Task: estimate the PBEsol result for In6ZnGeN8 (No. 111).
Answer: formation energy per atom 0.0 eV per atom

Q: What does r2SCAN give for Sc2Sn (No. 139)?
A: The formation energy per atom is -0.4 eV per atom.

Task: estimate the PET-OMAD-S (machine-learned potential) result for Sc5Al2N7 (No. 166).
Answer: formation energy per atom -1.8 eV per atom

Q: What does SevenNet-0 (machine-learned potential) give for RuW2N3 (No. 8)?
A: The formation energy per atom is -0.1 eV per atom.

Q: What does r2SCAN give for Sr2CuZnN (P4/mmm)?
A: The formation energy per atom is -0.3 eV per atom.

Q: What does r2SCAN give for Ba2NiPdO6 (P3m1) (remark: doubtful)?
A: The formation energy per atom is -1.8 eV per atom.

Q: What does PBEsol give for Ag4CdN2 (R-3m)?
A: The formation energy per atom is 0.9 eV per atom.

Task: estimate the TPSS result for YGaOSe2 (P4/nmm) (remark: doubtful: it includes the strain energy of another functional's geometry).
Answer: formation energy per atom -1.8 eV per atom

Q: What does r2SCAN give for Ti6AlSn (No. 123)?
A: The formation energy per atom is -0.3 eV per atom.

Q: What does RPA@r2SCAN give for Hf2SiC (No. 194)?
A: The formation energy per atom is -0.8 eV per atom.

Q: What does SOGGA give for HT-TiPtGe?
A: The formation energy per atom is -0.9 eV per atom.

Task: estimate the PBEsol result for SrMgAgZn (R3m).
Answer: formation energy per atom -0.2 eV per atom